Calculated properties

* RePb$_{2}$O$_{4}$ (Pbam): HSE06 calculated E$_{gap}$ 1.1 eV
* SrLa2Re4O12 (Pmm2): HSE06 calculated E$_{gap}$ 2.4 eV
* CuThAsSe (P2$_{1}$/c): HSE06 calculated E$_{gap}$ 0.9 eV
* CrKTe$_{2}$ (R$\bar{3}$m): HSE06 calculated E$_{gap}$ 0.7 eV